According to CAM-B3LYP, Se substituting for S (site 2 of 3) in Ba2S8Sn3 [C2/m] (1 in every 16 substituted) has a calculated largest energy gap near the Fermi level of 4.354 eV and a calculated E_gap (HOMO-LUMO) of 4.354 eV.
According to DFT (LDA), Pb substituting for Ga (next to 1 As, 2 P and 1 Sb) in AsGa3PSb [Pmn21] (1 in every 12 substituted) (remark: doubtful: it includes the strain energy of another functional's geometry) has a substitution energy of 1.50 eV.
At the DFT-PBEsol level, a neutral vacancy on the Al sublattice (2-fold site) in Al9BaFe2 [P6/mmm] (24-atom simulation cell) shows an average nearest-neighbor outward relaxation at the defect site of -0.090 Å and a largest host-atom relaxation distance of 0.090 Å.
According to DFT-r2SCAN, Re substituting for Mo (next to 8 W) in TaW3Mo4 [Pmmm] (1 in 16) has a cell length a of 3.169 Å, a length of lattice vector b of 4.487 Å, a unit-cell edge length c of 8.970 Å, a ⟨d⟩ from the doped site to its 8 NNs of 2.740 Å and a lattice volume change on a per-atom basis of -0.151 %.
At the DFT-HSE06 level, a (1 0 0)-oriented surface of CHf2N2Nb2 [Imm2] (film thickness 8.8 Å) shows an electron work function of 3.07 eV.
At the DFT-r2SCAN level, a neutral In vacancy (site 4 of 6) in In6P3AsSb2 [Pm] (24-atom cell) shows an average nearest-neighbor outward relaxation at the defect site of -0.264 Å and a largest host-atom relaxation distance of 0.707 Å.
According to DFT-r2SCAN, Ag substituting for Cu in CuRhTi6 [Fmmm] (1 in every 4 substituted) has a substitution energy of 0.54 eV.
According to DFT-PBEsol, a (0 0 1)-oriented surface of AlCoRu [Cmcm] (film thickness 10.6 Å) has a density of states within about 0.2 eV of the Fermi energy of 1.077 states/eV per atom, a spin polarization near EF of -23.99 % and a highest spin magnetic moment among all atomic sites of 1.592 μ_B.
At the DFT-PBEsol level, Li substituting for Cu (site 2 of 5) in AlCu7Y2 [P-4m2] (1 in every 28 substituted) shows a substitution energy of 0.12 eV.
According to DFT-HSE06, FeIn2Se4 [I-42m] has a magnetization M of 0.57 Bohr magnetons per atom.
According to r²SCAN+rVV10, Co4GeMn4Sn3Ti4 [P-43m] (remark: doubtful: the gap is so narrow that the bands may be inverted) has an effective mass of electrons of 2.16 m₀.
At the PET-OMat-S (machine-learned potential) level, ordered W1.5Mo0.5Cr [P4/mmm] shows an atomic volume of 14.6 Å³ per atom.
According to BEEF-vdW, the (110) surface of NbCo2Ga [Fm-3m] (4.2 Å film) has a density of states within about 0.2 eV of the Fermi energy of 1.189 states/eV per atom and a highest spin magnetic moment among all atomic sites of 0.000 μ_B.
According to DFT-r2SCAN, neutral Mg on the Zn site in a sheet of BiMgZn (24-atom simulation cell) (remark: doubtful) has an electron work function of 3.85 eV.
At the LDA+U level, a (10-11)-oriented surface of F6MgMn2 [R-3] (film thickness 9.2 Å) shows a magnetization M of 1.11 Bohr magnetons per atom.
According to DFT-HSE06, Ge5S2Se2Te [Cm] has a calculated minimum direct band gap of 0.384 eV.